transition-state theory on optB88-vdW//r²SCAN+rVV10 (no better than guessing on published processes) gives the initial uptake of HfI4 with no inhibitor on Cu2O(100) model of Cu native oxide with 5.6 bridging OH nm⁻² compared with amorphous SiO2 with 4.1 OH nm⁻² (precursor supplied at 10 Pa) (remark: r2SCAN+rVV10 missed its lab check on sticking probabilities; first steps on ideal surfaces, not a film's selectivity; one patch of a glass that a learned potential made; the reference surface relaxed to a lower form; the slab has a lower form; this approach missed its lab check on selectivity; uptake on oxidised Cu may be too high) a log₁₀(r(oxidised Cu)/r(SiO2)), T = 150 °C of 0.0, a log₁₀(r(oxidised Cu)/r(SiO2)), T = 250 °C of 0.0 and a log₁₀(r(oxidised Cu)/r(SiO2)), T = 350 °C of 0.0. r²SCAN+rVV10 gives a free-standing (011) slab of polar orthorhombic (Pca21) HfO2 with 6 cation layers (c-axis polarization, per 37 Å² cell: 1 extra F⁻ on the positive side, 1 F in place of O on the negative side) (remark: not checked against measurements) a mean bond length of F bound to 1 cation (at the polarization's positive face) of 1.90 Å, a mean Bader charge of F bound to 1 cation (at the polarization's positive face) of -0.69 e, a ⟨M–O⟩ bond length of 2-coordinated O at the positive polar (P⁺) termination of 1.97 Å, an average Bader charge of O_2c on the P+ surface of -1.25 e, a ⟨M–O⟩ bond length of 3-coordinated O at the positive polar (P⁺) termination of 2.09 Å and an average Bader charge of O_3c on the P+ surface of -1.29 e. optB88-vdW//rev-vdW-DF2 predicts that CH3N adsorbed on Al-terminated γ-TiAl(110) (remark: the same calculation in rev-vdW-DF2 missed its lab check) has an E_form (ref. CH4(g), NH3(g), H2(g)) of -0.17 eV. ωB97M-V//r²SCAN+rVV10 predicts that the reaction O-SiH2(NHtBu)* + H2O → O-SiH2(OH)* + tBuNH2 (co-reactant's ligand exchange; following O-H* + SiH2(NHtBu)2 → O-SiH2(NHtBu)* + tBuNH2; the grafted Si is bonded to one O of the surface) on OH-terminated amorphous InGaZnO4 (6.9 OH/nm²) (slab model with a 1.16 nm² lateral cell) (remark: r2SCAN+rVV10 missed its lab check on barriers; one patch of a glass that a learned potential made) has an activation barrier from the adsorbed state of 0.57 eV, an apparent activation energy (TS relative to the separated reactants) of -0.07 eV, an E_b,rev referenced to the adsorbed products of 0.93 eV and an overall kinetic barrier for reaction and desorption (largest cumulative climb between any state and a later one) of 0.63 eV. RPBE predicts that a coherent epitaxial Ni film on Pd(111) (remark: the same calculation in r2SCAN+rVV10 missed its lab check on wetting; the slab's magnetism may be an artefact) has a formation energy per atom of monolayer 1 relative to the unstrained bulk metal (negative = wetting) of 0.44 eV, an energy cost per atom of growing monolayer 2 from strain-free bulk metal of 0.13 eV, an energy cost per atom of growing monolayer 3 from strain-free bulk metal of 0.28 eV, a difference in surface energy between the 1 ML-covered and clean substrate, film atoms referenced to the bulk metal of 1.03 J m-2, a monolayer binding energy per adatom, relative to atoms in vacuum, for the first ML (> 0 if bound) of 3.69 eV and a burial energy per atom of the first monolayer, below the substrate's top layer of -0.44 eV. r²SCAN + harmonic transition-state theory gives an O vacancy near the monoclinic-HfO2(001)/amorphous-SiO2 interface (2.5 Å into the monoclinic HfO2 from interface 1, total charge +1, reaction: H in the O vacancy → the vacancy + H on a nearby anion) (remark: one path at one site in one model; only H's modes are counted; no tunnelling; not checked against measurements) a ratio of forward rate constants for H and D, k_f(H)/k_f(D), at 125 °C of 1.1, a ratio of forward rate constants for H and D, k_f(H)/k_f(D), at 400 °C of 1.2, a hydrogen-to-deuterium isotope effect on the backward reaction rate at 125 °C of 2.9 and a hydrogen-to-deuterium isotope effect on the backward reaction rate at 400 °C of 2.1. r²SCAN+rVV10 predicts that SiH3(NEt2) adsorbed on hydroxylated anatase TiO2(001), with 4.7 terminal OH per nm² (molecularly adsorbed at 0.78 per nm²) (remark: the real surface's reconstruction is left out; at best metastable, as a reacted form is lower in r2SCAN+rVV10) has a min. d(N–Ti), adsorbate N to surface Ti of 2.30 Å, a min. d(H–Ti), adsorbate H to surface Ti of 1.85 Å, a min. d(Si–O), adsorbate Si to surface O of 1.69 Å, a largest Si-H bond length change upon adsorption of 0.214 Å, a largest Si-N bond length change upon adsorption of 0.159 Å and a largest C-N bond length change upon adsorption of 0.034 Å. rev-vdW-DF2 gives SnBr4(cr) (P21/c molecular crystal with 4 formula units in the primitive unit cell) (remark: this method missed its lab check on differences between like compounds; probably too high, as the crystal has no thermal expansion or disorder) a Δ_subS at 298 K and 1 bar of 160 J/(mol K). PBEsol on r²SCAN geometries gives an Au substitutional on Al (Au_Al) in RuAl (Pm-3m, no. 221) (rich limits from the elemental reference phases or the onset of spontaneous vacancy formation, neglecting secondary compound phases) (remark: not checked against measurements) an E_sol(Au), Ru-rich, μ_Au = E_bulk(Au) of 1.33 eV and an E_sol(Au), Al-rich, μ_Au = E_bulk(Au) of 2.58 eV. LDA gives Y-doped polar orthorhombic Hf0.5Zr0.5O2 (Pca2₁) with Y on 6.25% of cation sites and charge-compensating vacancies on 1.56% of O sites (Hf15Zr15Y2O63 SQS (one configuration), (111) film strained biaxially by -2%, collective polarization reversal, anions crossing the cation planes, Pbcm-mediated) (remark: the same calculation in r2SCAN+rVV10 missed its lab check; real films switch at far lower fields) an intrinsic coercive field from max. dE/dP along the path, forward switching of 16.5 MV/cm and a backward-switching intrinsic E_c, from the steepest gradient of the energy–polarization path of 15.1 MV/cm. r²SCAN predicts that Ca-doped polar orthorhombic Hf0.5Zr0.5O2 (Pca2₁) with Ca on 3.12% of cation sites and charge-compensating vacancies on 1.56% of O sites (zero stress, single Zr16Hf15CaO63 SQS, single domain, axis 1 ∥ long axis, axis 3 ∥ P (fluorite reference)) (remark: not checked against measurements) has a stiffness tensor element c11 of 357 GPa, a stiffness tensor element c22 of 387 GPa, a stiffness tensor element c33 of 387 GPa, a stiffness tensor element c23 of 128 GPa, a stiffness tensor element c13 of 109 GPa and a stiffness tensor element c12 of 140 GPa. B2GP-PLYP-D3(BJ)//ωB97X-D3(BJ) predicts that the gas-phase dissociative ionization e⁻ + SiHEt → SiEt⁺ + H + 2 e⁻ (remark: not checked against measurements) has a thermochemical reaction threshold ΔE(0 K) of 9.85 eV. r²SCAN gives w-Ga0.75Sc0.25N:In with In at 12.5% of cation sites (zero stress, one Ga30Sc12In6N48 special quasirandom structure (SQS)) (remark: not checked against measurements) a kt² of 6.7 %. r²SCAN+rVV10 gives N at the coherent interface of Cu(111) with two sheets of h-BN (one solute atom per 0.66 nm², matched at 1:1 surface cells, rotated by 0°, BN strained by 0.7% and 0.7%) (remark: not checked against measurements; an idealized interface, with no sites tried inside the BN) a segregation energy at the most stable site, relative to an interstitial site in bulk Cu (negative = favorable segregation) of -0.81 eV. RPBE//rev-vdW-DF2 predicts that SiBrCl3 on the silicon-terminated (021) surface of C49-phase TiSi2 (lattice parameters a < c < b) (remark: the same calculation in rev-vdW-DF2 missed its lab check) has an adsorption energy, with more negative values meaning stronger binding of 0.21 eV and a formation energy relative to HCl(g), SiH4(g), HBr(g) and H2(g) of -2.51 eV. HSE predicts that ZnO (wurtzite), Ti content 4.17% of cation sites, compensating cation vacancies 4.17% of cation sites (zero stress, single Zn44Ti2O48 SQS, monodomain state) (remark: not checked against measurements) has a stiffness tensor element c11 of 186 GPa, a stiffness tensor element c12 of 102 GPa, a stiffness tensor element c13 of 89 GPa, a stiffness tensor element c33 of 185 GPa and a stiffness tensor element c44 of 40 GPa.